| Formula | Space group | System | Method | Work function [eV] |
|---|---|---|---|---|
| tetragonal SmCoGa5(101) slab | No. 123 | top layer Sm, then Ga | r2SCAN | 2.73 |
| monoclinic Mn3CoB4(100) slab | No. 6 | top layer half a plane of MnB, then CoB | r2SCAN | 4.48 |
| tetragonal Sr2Pd3CuSn4(001) slab | No. 115 | top layer Pd, then 2 Sn | r2SCAN | 4.44 |
| ZrTiSi2Se2 | P4mm | (001) surface, ending in Se over Zr | r2SCAN | 4.88 |
| SrMg2InGe | I4mm | (001) surface, ending in half a plane of Sr over Ge | r2SCAN | 2.93 |
| cubic Ba12Ga3O4(100) slab | No. 204 | top layer 2 Ba, then 2 Ba and 4 O | r2SCAN+rVV10 | 2.46 |
| tetragonal SrMg4Ge2(110) slab | No. 136 | top layer Sr2Ge2, then 2 Mg | r2SCAN | 2.86 |
| 6H-perovskite Ba3LaIr2O9(021) slab | - | top layer BaO, then La | r2SCAN | 1.96 |
| Ca2Ni4ZnP3 | P-4m2 | (001) surface, ending in half a plane of Ni over ZnP | r2SCAN | 4.25 |
| orthorhombic Ti2VAl3(110) slab | No. 65 | top layer half a plane of Al, then Ti, Al and Ti | r2SCAN | 4.00 |
| Co5Pt7 | Cm | (001) surface, ending in 3 Pt over Co2Pt | r2SCAN | 5.50 |
| hexagonal YIr6Ge3Si(0001) slab | No. 187 | top layer YIr3Si, then Ir3Ge3 | r2SCAN | 4.49 |